r2SCAN run on Nd(SO4)Cl [P21/c, monoclinic] (remark: 4f levels left out) finished: calculated Eg (direct) = 5.33 eV
r2SCAN run on Mg2Zn2Ga7 [C2/m, monoclinic] finished: 450 nm reflectance = 82 %, 550 nm reflectance = 82 %, 633 nm reflectance = 82 %, 650 nm reflectance = 82 %
r2SCAN run on Pa6UN12 [R-3] finished: electron band mass = 11.00 m₀
r2SCAN run on Na10SrSn12 [I-43m, cubic] finished: G-modulus = 12.3 GPa, Young's modulus of elasticity = 31.4 GPa, Poisson ratio (ν) = 0.27, ρ = 4.05 g cm⁻³, bulk modulus under hydrostatic loading = 23.2 GPa, universal anisotropy factor AU = 0.58
r²SCAN with spin–orbit coupling run on Ba3SrF8 [I4/mmm] finished: valence-band spin-splitting energy = 0.00 meV, valence-band linear Rashba/Dresselhaus spin-splitting coefficient = 0.00 eV Å, conduction-band spin splitting = 0.00 meV, linear spin-splitting coefficient of the conduction band = 0.00 eV Å
r2SCAN run on Ba3SrY8Cu4O20 [Pm] finished: elastic stiffness C11 = 191 GPa, elastic stiffness C12 = 69.2 GPa, elastic stiffness C13 = 93.7 GPa, elastic stiffness C22 = 293 GPa, elastic stiffness C23 = 79.7 GPa, elastic stiffness C33 = 243 GPa
r2SCAN run on Ni3As [I-4, tetragonal] finished: spectral width of the indefinite-permittivity range = 0.00 eV, mean interband ε″ (800–2500 nm) = 42
r²SCAN with spin–orbit coupling run on Mn3Fe2 [R-3m] finished: magnetocrystalline anisotropy constant = -3.24 MJ/m³, E_MCA = -0.27 meV per magnetic atom
r2SCAN run on La2Ni4AlSi3 [P-4m2] finished: plasma frequency ωp = 3.84 eV, r.m.s. Fermi speed = 3.65 ×10⁵ m/s, ρ0 × λ = 13.2 ×10⁻¹⁶ Ω m², lowest plasma frequency ωp = 2.27 eV, maximum plasma frequency = 4.42 eV, ρ × λ (best axis) = 10.0 ×10⁻¹⁶ Ω m²
r2SCAN run on BaPt4Al6 [P-6m2] (remark: metallic, and in good metals electrons carry most of the heat) finished: ratio of bulk modulus to shear modulus = 2.35, longitudinal sound velocity = 4.75 km/s, S-wave velocity VS = 2.48 km/s, mean sound speed = 2.77 km/s, θD = 317 K, minimum lattice thermal conductivity κ_min = 0.80 W/m-K
r2SCAN run on Ce2Ir3Be [R-3m, rhombohedral] finished: site-resolved magnetic moment (Ce) = 0.37 Bohr magnetons, site-resolved magnetic moment (Ir) = -0.03 Bohr magnetons
r2SCAN run on ScPd2Si [Pnma, orthorhombic] finished: real part ε1 of the complex permittivity for 633 nm light = 0.35, ε2 at 633 nm = 21
r²SCAN+U run on Cr(PO4)F [P-1] finished: principal EFG component Vzz at the P site = -1.02 ×10²¹ V/m², EFG asymmetry parameter η at the P site = 0.82, principal EFG component Vzz at the F site = 14.3 ×10²¹ V/m², EFG asymmetry parameter η at the F site = 0.38
r2SCAN run on K2MgCuH5 [Cmc21, orthorhombic] finished: electron band mass = 1.00 m₀
r2SCAN run on Ca4PdPt [C2/c] finished: number of electrons in occupied 4d states per Pd atom = 9.7, palladium 4d band centre (filled states only, Fermi level at zero) = -3.03 eV, number of electrons in occupied 5d states per Pt atom = 9.6, platinum 5d band centre (filled states only, Fermi level at zero) = -2.89 eV
r2SCAN run on NaSrCmWO6 [F-43m, cubic] finished: calculated band gap = 2.8 eV